Simulation summary

With HSE06, we obtain for Al2CS(11-20) surface (R3m) (5.2 Å film) (remark: doubtful: the step to a band edge, which was taken from another method's bands, may not hold here) a calculated smallest direct gap of 0.725 eV.
With r2SCAN, we obtain for Cs2GeI6(111) surface (Fm-3m) (6.5 Å film) (remark: doubtful: the gap is so narrow that the bands may be crossed or inverted) a calculated smallest direct gap of 0.110 eV.